First-principles data

| crystal | case | functional | remark | C 1s XPS binding-energy shift from gaseous ethanol C bonded to 2 H, O and C [eV] |
|---|---|---|---|---|
| fluorinated anatase TiO2(101), with 5.2 terminal F and 5.2 bridging F per nm² | C atom (bonded to 2 H, O and C) of intact adsorbed EtOH, coverage 0.86 per nm² | HSE06 ΔSCF on r²SCAN+rVV10 geometries | not checked against measurements | 0.62 |